HfZrS4 (P1) by PET-OMat-S+D3(BJ) (machine-learned potential) -> E − E(C2/m order, 33% unlike pairs) 0.328 meV/atom